Simulation summary

V4CrCo (space group P4/mmm) | DFT (r2SCAN) | bulk elastic modulus 168 GPa